{"compound": "Si2GeN4", "space_group": "P21/m, #11", "system": "uniaxial [010] strain of -1%", "method": "DFT (PBE)", "remark": "doubtful", "mean electron mass [m_e]": 0.46}
{"compound": "ordered Mg0.5Zn0.5Se", "space_group": "P3m1, #156", "method": "GLLB-SC", "mean electron mass [m_e]": 0.17}
{"compound": "Cs2AgBiF6", "space_group": "Fm-3m, #225", "method": "DFT (PBEsol)", "mean electron mass [m_e]": 0.70}
{"compound": "beta-tritin tetranitride", "method": "DFT (r2SCAN)", "mean electron mass [m_e]": 0.11}